Ce-doped monoclinic Hf₀.₅Zr₀.₅O₂ (P21/c) with 3.12% of cation sites substituted, stress-free, one quasi-random Zr16Hf15CeO64 cell
functional: PBEsol
shortest edge length of the pseudo-cubic unit cell: 5.127 Å
b_pc (a_pc ≤ b_pc ≤ c_pc): 5.205 Å
max(a_pc, b_pc, c_pc): 5.295 Å